Calculated properties

Ge3Sc2Se2Te4 [R3m]
functional: LDA
remark: doubtful: it includes the strain energy of another functional's geometry
heat of formation: -0.63 eV atom⁻¹

cubic NO2 [Im-3]
functional: HSE06+D3(BJ)
calculated minimum vertical band gap: 4.373 eV
median optical transition energy E_med: 7.223 eV

NiSn2F6 [P-3], AFM, alternating (0001) planes
functional: r2SCAN+rVV10
magnetic moment per atom: 0.00 μ_B/atom

Sb4MnSe8 [R-3m], under biaxial strain of +2.4% in the (0001) plane
functional: HSE06
remark: doubtful: the run may have ended in a false, metastable or unconverged electronic or spin state
largest atomic spin magnetic moment: 4.329 Bohr magnetons

CuFe3 [Cmcm]
functional: r2SCAN+rVV10
magnetic moment per atom: 2.06 μ_B/atom

MgLa3O [Pm-3m], +1% uniaxial strain along [001]
functional: PBEsol
average volume per atom: 25.8 Å³ per atom

C6H14P4O4Te2 [P-1], under biaxial strain of +2.4% in the (001) plane
functional: LDA
calculated minimum vertical band gap: 0.682 eV

Cs2TeCl2Br4 [I4/mmm]
functional: r2SCAN
average volume per atom: 36.0 Å³ per atom

cubic boron nitride, under biaxial strain of +2% in the (111) plane
functional: LDA
E_strain: 14.88 meV/atom
mean in-plane stress σ∥ (positive = tensile): 20.14 GPa

ZrSb2O6F2 [P-3m1]
functional: r2SCAN+D3(BJ)
remark: doubtful
average nearest-neighbour interatomic distance: 1.876 angstrom
avg. NN distance at the Sb site (4 neighbors): 1.860 angstrom

ordered MnGa0.25Al0.75 [Pmmm], AFM, alternating (100) planes
functional: r2SCAN
electronic density of states near the Fermi level (within about 0.4 eV): 0.426 states/eV per atom
largest atomic spin magnetic moment: 3.314 Bohr magnetons
ΔE vs. FM start: -54.27 meV per Mn atom

AlNaSe2 [P-3m1]
functional: PBEsol
heat of formation: -1.01 eV atom⁻¹

Sc2SbS [R-3m]
functional: HSE06
electronic density of states near the Fermi level (within about 0.2 eV): 0.375 states/eV per atom
Fermi-surface average of vF: 5.806 10⁵ m/s
shear modulus (VRH average): 54.63 GPa
VRH Young's modulus: 135.1 GPa
elastic modulus C11: 146.6 GPa
elastic modulus C12: 39.21 GPa

ordered CsCuCdSe1.5S0.5 [Cm], uniaxial strain ε = +1.5% along [100]
functional: PBEsol
E_strain: 0.430 meV/atom
stress along the uniaxial loading direction (positive for tension): 0.329 GPa

ordered Ga0.625Al0.375Te0.375Se0.625 [P3m1], at a pressure of 2 GPa
functional: rev-vdW-DF2
average volume per atom: 25.6 Å³ per atom

Ag2As2S7 [C2/m], same cell size and shape as Ag2P2S7
functional: PBEsol
calculated VBM–CBM gap: 0.00 eV